First-principles data

Task: estimate the PET-OMat-S (machine-learned potential) result for PbSiCSn (R3m).
Answer: single-crystal elastic constant C11 88.96 GPa, single-crystal elastic constant C12 31.39 GPa, single-crystal elastic constant C13 39.86 GPa, single-crystal elastic constant C33 79.88 GPa and single-crystal elastic constant C44 -3.23 GPa